DFT results

bare Ru(0001), reaction CoCp2 → Co(C5H5)* + C5H5* (CoCp2 = bis(cyclopentadienyl)cobalt) at a full inhibitor layer of bis(dimethylamino)dimethylsilane (bound by SiMe2(NMe2)2 → SiC6H17N2* + ½ H2; 1.9 per nm²), 1.57 nm² cell; rev-vdW-DF2//r2SCAN+rVV10 (remark: not checked against measurements; the inhibitors move aside, over an unknown barrier); reaction energy (from the separated reactants to the adsorbed products): 0.39 eV